DFT results

| crystal | space group | system | functional | remark | net p spin on the atom (in its PAW sphere) [electrons] |
|---|---|---|---|---|---|
| monoclinic ZrO2 | - | substitutional Os impurity at the Zr site, charge +1, spin 3/2, about C1 symmetry, nucleus: O with 1 Os at 1.94 Å and 2 Zr at 2.12 to 2.13 Å, 1.94 Å from the atom with the most spin | hybrid DFT (HSE06) | - | 0.066 |
| BN | F-43m | substitutional O impurity at the N site complexed with a substitutional C impurity at the N site, charge +1, spin 1/2, about C1 symmetry, nucleus: N with 4 B at 1.56 to 1.59 Å, 2.5 Å from the atom with the most spin | hybrid DFT (HSE06) | - | 0.050 |
| monoclinic HfO2 | - | Cu in an interstitial position complexed with a substitutional Mg impurity at the Hf site, charge 0, spin 1/2, about C1 symmetry, nucleus: O with 1 Cu at 1.90 Å, 2 Hf at 2.08 to 2.16 Å and 1 Mg at 2.27 Å, 1.9 Å from the atom with the most spin | hybrid DFT (HSE06) | - | 0.075 |
| sinoite (Si2N2O) | - | O-on-N antisite defect complexed with a substitutional B impurity at the Si site, charge -1, spin 1/2, about C1 symmetry, nucleus: N with 1 B at 1.54 Å and 2 Si at 1.70 to 1.71 Å, 1.54 Å from the atom with the most spin | hybrid DFT (HSE06) | this charge is never the stable one | 0.023 |